{"formula": "hexagonal La2O3", "case": "vacancy on the O sublattice, charge -1, spin 1/2, on the O site with 6 La at a mean 2.73 Å, about C3v symmetry, nucleus: La with 7 O at 2.37 to 2.82 Å, with the most spin, mean of 3 alike", "xc": "DD-PBE0 on HSE06 geometries", "remark": "hardly checked against measurements for such a metal; this charge is never the stable one; the defect's images may have set the spin's place; the orbital term is left out, and may be large; the isotropic part lacks core polarization", "isotropic ¹³⁹La hyperfine coupling a [MHz]": -6.08, "axial ¹³⁹La hyperfine coupling b (A∥ = a + 2b) [MHz]": 4.77}
{"formula": "monoclinic HfO2", "case": "complex formed by H at an interstitial site and La at the Hf position, charge +1, spin 1/2, about C1 symmetry, nucleus: La with 7 O at 2.28 to 2.45 Å and 1 H at 2.85 Å, part of the defect, 2.34 Å from the atom with the most spin", "xc": "HSE06", "remark": "the isotropic part lacks core polarization", "isotropic ¹³⁹La hyperfine coupling a [MHz]": 125, "axial ¹³⁹La hyperfine coupling b (A∥ = a + 2b) [MHz]": 40.2}